Compound	System	Functional	Fe–ligand Wiberg bond order (carboxyl O donor)	Fe–OH Wiberg bond index	min. Fe–O(aqua) Wiberg bond order (WBO)	max. WBI(Fe–OH2)
aqueous [Fe(C2H3O2)(OH)(H2O)4]	octahedral, quintet, ligand bound by 1 carboxyl O; ligand, in any protonation state: acetate	ωB97M-V/SMD//B3LYP-D4 with no outer waters	0.19	0.35	0.11	0.13